Calculated properties

Cs<sub>2</sub>LiBiCl<sub>6</sub> (P4/mmm, No. 123) by PBEsol (remark: without LO-TO splitting) → top optical phonon 254 cm⁻¹
Ti<sub>2</sub>NbVS<sub>8</sub> (Pmmm, No. 47) by PBEsol → density of states within about 0.4 eV of the Fermi level 0.504 states/eV per atom, spin polarisation near the Fermi level 10.95 %, largest spin moment on one atom 0.290 μB
Ge4SSe3 (Pm), -1.6% biaxial strain in the (001) plane by rev-vdW-DF2 → lattice constant a 4.301 Å, lattice constant b 3.778 Å, lattice constant c 10.94 Å, density 5.229 g/cm³, mean distance to the nearest neighbour 2.535 Å, shortest distance from S to its first shell of neighbours 2.441 Å
PtNiGe2 (Pmn21), +1% biaxial strain in the (001) plane by WC → density of states within about 0.2 eV of the Fermi level 0.326 states/eV per atom, energy relative to the unstrained cell 1.574 meV/atom, mean in-plane stress, positive in tension 1.929 GPa
willemite-II silicon nitride, (110) biaxial strain, ε<sub>∥</sub> = -4.5%, ε<sub>⊥</sub> = 0 by PBEsol → calculated band gap 3.7 eV [observed: unstrained Si3N4 (amorphous): band gap 5.0 eV (298 K)]
C2GaNb (#186), fixed GaVC2 cell by PBEsol → mean distance to the nearest neighbour 1.965 Å, mean distance from the Nb site to its 4 nearest neighbours 1.983 Å
In<sub>2</sub>YAlN<sub>4</sub> (I-4, No. 82) by MACE-MPA-0 (machine-learned potential) → lowest optical phonon at the zone centre (negative if imaginary) 130.3 cm⁻¹
InGa<sub>2</sub>AlP<sub>4</sub> (Pm, No. 6) by PET-OMat-S (machine-learned potential) → volume 22 Å³ per atom
PtSeTe (P3m1) by r2SCAN+D3(BJ) → lattice constant a 3.903 Å, lattice constant c 5.098 Å, density 9.914 g/cm³, mean distance to the nearest neighbour 2.604 Å, shortest distance from Se to its first shell of neighbours 2.583 Å, longest distance from Se to its first shell of neighbours 2.583 Å
GeSi<sub>5</sub>N<sub>8</sub> (R-3m, No. 166), -3% biaxial strain parallel to (0001) by LDA → calculated smallest direct gap 2.585 eV
rutile-type cobalt(II) fluoride, +1.6% biaxial strain parallel to (001) by PBEsol → lowest optical phonon at the zone centre (negative if imaginary) 85.60 cm⁻¹
TiV<sub>3</sub>O<sub>8</sub> (Cm, No. 8), (001) biaxial strain, ε<sub>∥</sub> = -3.6%, ε<sub>⊥</sub> = 0 by PBEsol → net moment 0.2 μB per atom